- Pb4SnS3Se2 (Imm2), Ge substituting for Pb (site 4 of 4), 1 in 12: DFT (r2SCAN) substitution energy E_sub 1.20 eV
- orthorhombic BaCoSi2 (Pmmn, no. 59), Ba-site Sr, 1 of 8 replaced: optB88-vdW (remark: doubtful: it includes the strain energy of another functional's geometry) substitution energy E_sub 0.04 eV
- orthorhombic strontium stannate (SrSnO3) (C222_1, no. 20), O-site Cl (site 1 of 4), 1 of 24 replaced: r2SCAN+D3(BJ) substitution energy E_sub 3.80 eV
- monoclinic Hf3Co4Ge2Si2 (C2/m, no. 12), Hf-site Y (6-fold site), 1 of 9 replaced: BEEF-vdW (remark: doubtful: it includes the strain energy of another functional's geometry) substitution energy E_sub -0.22 eV
- rhombohedral Lu3Pd4 (R-3, no. 148), Pd-site Au (site 2 of 3), 1 of 16 replaced: PET-MAD-S 1.6 (machine-learned potential) substitution energy E_sub 0.22 eV
- monoclinic Ti4InN (P2_1/m, no. 11), In-site Cd, 1 of 4 replaced: r2SCAN+rVV10+SOC (remark: doubtful: it includes the strain energy of another functional's geometry) substitution energy E_sub 0.63 eV
- tetragonal Pd5HgP (P4/mmm, no. 123), Hg-site Au, 1 of 4 replaced: optB88-vdW (remark: doubtful: it includes the strain energy of another functional's geometry) substitution energy E_sub 0.35 eV
- monoclinic La2Ru2CGe2 (C2/m, no. 12), La-site Y, 1 of 8 replaced: r2SCAN+SOC (remark: doubtful: it includes the strain energy of another functional's geometry) substitution energy E_sub 0.10 eV